Computed values

Crystal & Symmetry & Case & Method & Remark & Result \\
\hline
KCl & - & (110) film, about 8 Å thick, with Na for the outermost K & r²SCAN & doubtful: the cell isn't fully relaxed & VBM depth below vacuum 6.3 eV \\
Zn$_2$Ca$_3$BaN$_4$ & Amm2 & substitutional carbon impurity at the nitrogen site (C$_{\mathrm{N}}$) (site 2 of 4), 1/12 substitution & PBE & doubtful: the moment doesn't fit the electron count, so bands are partly filled on this k-mesh & theoretical largest energy gap near the Fermi level 0.485 eV; theoretical energy gap between occupied and unoccupied states 0.000 eV \\
In2Ga2As3Sb & Pm & Zn substituting for In (next to 3 As and 1 Sb), 1 in 8 & PBE & - & lattice constant a 7.033 Å; lattice parameter b 4.195 Å; unit-cell parameter c 7.495 Å; average nearest-neighbor distance at the 4-coordinate dopant site 2.546 Å; change in average atomic volume -1.847 % \\
AuGa & Pnma & Si substituting for Ga, 12.5% Si & PW91 & doubtful: the k-mesh, or the interpolation on it, may be too coarse & DOS near E$_F$ (about ±0.4 eV) 0.293 states/eV per atom \\
SnGe4Si & P3m1 & neutral Ge-on-Si antisite, 24-atom cell & PBEsol & - & DOS near E$_F$ (about ±0.4 eV) 0.085 states/eV per atom \\
(11$\bar{2}$0)-oriented ordered Mg$_{0.5}$Zn$_{0.5}$Se surface & R3m & 12.4-Å-thick slab & r²SCAN & - & VBM depth below vacuum 6.2 eV \\
(100)-oriented Ga$_2$BAsSb$_2$ surface & Imm2 & 5.9-Å-thick slab & PBEsol & - & surface energy per unit area 0.6 J/m2 \\
C49 TiSi$_2$ & Cmcm & - & LAK & - & DOS near E$_F$ (about ±0.4 eV) 0.258 states/eV per atom \\